Ca$_2$LaNbO$_6$ (space group No. 7), La-on-Nb antisite defect (LaNb); r2SCAN with HSE06 band edges; transition level above valence band (+2/-1): 1.30 eV; transition level below conduction band (+2/-1): 3.80 eV